compound	case	method	remark	result
ligand-exchange equilibrium [Y(H2O)8]³⁺ + HPO4²⁻ ⇄ [Y(HPO4)(H2O)7]⁺ + H2O in aqueous medium	ligand, in any protonation state: phosphate	PBE0-D3(BJ)/SMD//B3LYP-D4 with 12 explicit outer waters	the same calculation in ωB97M-V/SMD missed its lab check; the method's mean absolute error on like measurements is 2.2 log units	lg K for complex formation at 25 °C 9.3
the aqueous equilibrium [Cd(H2O)7]²⁺ + C2O4²⁻ ⇌ [Cd(C2O4)(H2O)4] + 3 H2O	ligand, in any protonation state: oxalate	DLPNO-CCSD(T)/CBS//B3LYP-D4 plus ωB97M-V/SMD solvation with no outer waters	the same calculation in ωB97M-V/SMD missed its lab check; the method's mean absolute error on like measurements is 9.5 log units	lg K for complex formation at 25 °C 14.9
formation of [Cu(N2H4)(H2O)5]²⁺ from [Cu(H2O)6]²⁺ and N2H4 in aqueous solution with release of H2O	ligand, in any protonation state: hydrazine	PBE0-D3(BJ)/SMD//B3LYP-D4 with 12 explicit outer waters	the same calculation in ωB97M-V/SMD missed its lab check; the method's mean absolute error on like measurements is 2.2 log units	lg K for complex formation at 25 °C 5.8
anation of aqueous [MoCl5(H2O)] by Cl⁻ to give [MoCl6]⁻ and H2O	-	r²SCAN-D4/SMD//B3LYP-D4 with no outer waters	the same calculation in ωB97M-V/SMD missed its lab check; the method's mean absolute error on like measurements is 8.8 log units	lg K for complex formation at 25 °C 11.6
aqueous complexation equilibrium Ag(H2O)5⁺ + C2H7NO = Ag(C2H7NO)(H2O)⁺ + 4 H2O	ligand, in any protonation state: ethanolamine	ωB97M-V/C-PCM//B3LYP-D4 with no outer waters	the same calculation in ωB97M-V/SMD missed its lab check; a structure keeps a stray imaginary mode	lg K for complex formation at 25 °C 6.6
aqueous-phase ligand substitution [Al(C2H5NO2)(OH)(H2O)4]²⁺ + C2H4NO2⁻ → [Al(C2H4NO2)2(H2O)2]⁺ + 3 H2O	ligand, in any protonation state: glycinate	DLPNO-CCSD(T)/CBS//B3LYP-D4 plus ωB97M-V/SMD solvation with no outer waters	the same calculation in ωB97M-V/SMD missed its lab check; the method's mean absolute error on like measurements is 9.5 log units	lg K for complex formation at 25 °C 19.1
formation of [Al(HO2)(H2O)5]²⁺ from [Al(H2O)6]³⁺ and HO2⁻ in aqueous solution with release of H2O	ligand, in any protonation state: peroxide	PBE0-D3(BJ)/SMD//B3LYP-D4 with no outer waters	the same calculation in ωB97M-V/SMD missed its lab check; the method's mean absolute error on like measurements is 8.8 log units	lg K for complex formation at 25 °C 18.8
ligand substitution reaction [In(H2O)6]³⁺ + C7H6N2 → [In(C7H6N2)(H2O)5]³⁺ + H2O in water	ligand, in any protonation state: benzimidazole	ωB97M-V/C-PCM//B3LYP-D4 with no outer waters	the same calculation in ωB97M-V/SMD missed its lab check	lg K for complex formation at 25 °C 6.9
complexation equilibrium [Zn(H2O)6]²⁺ + H3SiO4⁻ ⇌ [Zn(H3SiO4)(H2O)5]⁺ + H2O in water	ligand, in any protonation state: silicate	PBE0-D3(BJ)/SMD//B3LYP-D4 with no outer waters	the same calculation in ωB97M-V/SMD missed its lab check; the method's mean absolute error on like measurements is 8.8 log units	lg K for complex formation at 25 °C 9.9
complexation equilibrium [Pt(H2O)4]²⁺ + C3H3N2⁻ ⇌ [Pt(C3H4N2)(OH)(H2O)2]⁺ + H2O in water	ligand, in any protonation state: pyrazole	PBE0-D3(BJ)/SMD//B3LYP-D4 with no outer waters	the same calculation in ωB97M-V/SMD missed its lab check; the method's mean absolute error on like measurements is 8.8 log units	lg K for complex formation at 25 °C 36.3
formation of [Pb(NH2OH)2(H2O)4]²⁺ from [Pb(NH2OH)(H2O)5]²⁺ and NH2OH in aqueous solution with release of H2O	ligand, in any protonation state: hydroxylamine	r²SCAN-D4/SMD//B3LYP-D4 with 12 explicit outer waters	the same calculation in ωB97M-V/SMD missed its lab check; the method's mean absolute error on like measurements is 1.9 log units	lg K for complex formation at 25 °C 0.7
formation of [Pd(NH3)2(H2O)2]²⁺ from [Pd(NH3)(H2O)3]²⁺ and NH3 in aqueous solution with release of H2O	-	ωB97M-V/SMD//B3LYP-D4 with 12 explicit outer waters	this method missed its lab check; the method's mean absolute error on like measurements is 1.8 log units	lg K for complex formation at 25 °C 10.1; Δ_rG° at 25 °C -57.4 kJ/mol
[Al(H2O)6]³⁺(aq) + C7H3NO4²⁻(aq) ⇌ [Al(C7H3NO4)(H2O)3]⁺(aq) + 3 H2O	ligand, in any protonation state: dipicolinate	ωB97M-V/SMD//B3LYP-D4 with 12 explicit outer waters plus a DLPNO-CCSD(T) correction found without them	the same calculation in ωB97M-V/SMD missed its lab check; the method's mean absolute error on like measurements is 2.3 log units; a structure keeps a stray imaginary mode	lg K for complex formation at 25 °C 12.6
the aqueous equilibrium [Y(H2O)8]³⁺ + SO4²⁻ ⇌ [Y(SO4)(H2O)7]⁺ + H2O	ligand, in any protonation state: sulfate	ωB97M-V/SMD//B3LYP-D4 with 12 explicit outer waters	this method missed its lab check; the method's mean absolute error on like measurements is 1.8 log units	lg K for complex formation at 25 °C 5.3; Δ_rG° at 25 °C -30.1 kJ/mol
formation of [Mn(C6H5N3)(H2O)5]²⁺ from [Mn(H2O)6]²⁺ and C6H5N3 in aqueous solution with release of H2O	ligand, in any protonation state: benzotriazole	ωB97M-V/C-PCM//B3LYP-D4 with no outer waters	the same calculation in ωB97M-V/SMD missed its lab check	lg K for complex formation at 25 °C -0.1
anation of aqueous [PdCl2(H2O)2] by Cl⁻ to give [PdCl3(H2O)]⁻ and H2O	-	LC-ωPBE-D3(BJ)/SMD//B3LYP-D4 with no outer waters	the same calculation in ωB97M-V/SMD missed its lab check; the method's mean absolute error on like measurements is 8.8 log units	lg K for complex formation at 25 °C 10.0
formation of [In(H2PO4)(H2O)5]²⁺ from [In(H2O)6]³⁺ and H2PO4⁻ in aqueous solution with release of H2O	ligand, in any protonation state: phosphate	ωB97M-V/SMD//B3LYP-D4 with 12 explicit outer waters plus a DLPNO-CCSD(T) correction found without them	the same calculation in ωB97M-V/SMD missed its lab check; the method's mean absolute error on like measurements is 2.3 log units	lg K for complex formation at 25 °C 2.5
[Cu(H2O)6]²⁺ + C4H2O4²⁻ = [Cu(C4H2O4)(H2O)3] + 3 H2O (aqueous)	ligand, in any protonation state: maleate	r²SCAN-D4/SMD//B3LYP-D4 with 12 explicit outer waters	the same calculation in ωB97M-V/SMD missed its lab check; the method's mean absolute error on like measurements is 1.9 log units	lg K for complex formation at 25 °C 7.0
ligand substitution reaction [Cr(NH3)2(H2O)4]³⁺ + NH3 → [Cr(NH3)3(H2O)3]³⁺ + H2O in water	-	ωB97M-V/SMD//B3LYP-D4 with 12 explicit outer waters	this method missed its lab check; the method's mean absolute error on like measurements is 1.8 log units	lg K for complex formation at 25 °C 2.3; Δ_rG° at 25 °C -13.0 kJ/mol
anation of aqueous [HfCl4(H2O)2] by Cl⁻ to give [HfCl5(H2O)]⁻ and H2O	-	r²SCAN-D4/SMD//B3LYP-D4 with 12 explicit outer waters	the same calculation in ωB97M-V/SMD missed its lab check; the method's mean absolute error on like measurements is 1.9 log units	lg K for complex formation at 25 °C -4.7
ligand substitution reaction [Mo(H2O)6]³⁺ + NH3 → [Mo(NH3)(H2O)5]³⁺ + H2O in water	-	r²SCAN-D4/SMD//B3LYP-D4 with 12 explicit outer waters	the same calculation in ωB97M-V/SMD missed its lab check; the method's mean absolute error on like measurements is 1.9 log units	lg K for complex formation at 25 °C 7.5
the aqueous equilibrium [Pt(H2O)4]²⁺ + C2H3N3 ⇌ [Pt(C2H3N3)(H2O)3]²⁺ + H2O	ligand, in any protonation state: 1,2,4-triazole	DLPNO-CCSD(T)/CBS//B3LYP-D4 plus ωB97M-V/SMD solvation with no outer waters	the same calculation in ωB97M-V/SMD missed its lab check; the method's mean absolute error on like measurements is 9.5 log units	lg K for complex formation at 25 °C 13.2
the aqueous equilibrium [Zn(H2O)6]²⁺ + C3H5NO2S²⁻ ⇌ [Zn(C3H5NO2S)(H2O)2] + 4 H2O	ligand, in any protonation state: L-cysteinate	ωB97M-V/SMD//B3LYP-D4 with 12 explicit outer waters plus a DLPNO-CCSD(T) correction found without them	the same calculation in ωB97M-V/SMD missed its lab check; the method's mean absolute error on like measurements is 2.3 log units	lg K for complex formation at 25 °C 15.8
aqueous-phase reaction [Ni(H2O)6]²⁺ + C2H7NO → [Ni(C2H7NO)(H2O)4]²⁺ + 2 H2O	ligand, in any protonation state: ethanolamine	LC-ωPBE-D3(BJ)/SMD//B3LYP-D4 with no outer waters	the same calculation in ωB97M-V/SMD missed its lab check; the method's mean absolute error on like measurements is 8.8 log units	lg K for complex formation at 25 °C 10.2